Li5H4F [C2/m] | PBEsol | enthalpy of formation -0.94 eV atom⁻¹
CdZnGe2P3As [P1] | HSE06 (remark: doubtful: it includes the strain energy of another functional's geometry) | enthalpy of formation -0.20 eV atom⁻¹